PBEsol on r²SCAN geometries predicts that dissolved Mn in NbN (space group P-6m2) (rich limits set by the pure elements or spontaneous vacancies, ignoring other compounds) (remark: the same calculation in r2SCAN missed its lab check) has an activation energy for Nb-vacancy-mediated diffusion at equilibrium under Nb-rich conditions, referenced to the most stable site of 6.29 eV and a N-rich equilibrium activation enthalpy of diffusion via V_Nb, with its most stable site as the zero of energy of 3.63 eV.
PBEsol on r²SCAN geometries gives dissolved Ga in Nb2N (space group P-31m) (rich limits set by the pure elements or spontaneous vacancies, ignoring other compounds) (remark: the same calculation in r2SCAN missed its lab check) an activation energy for Nb-vacancy-mediated diffusion at equilibrium under Nb-rich conditions, referenced to the most stable site of 5.99 eV and a N-rich equilibrium activation enthalpy of diffusion via V_Nb, with its most stable site as the zero of energy of 4.38 eV.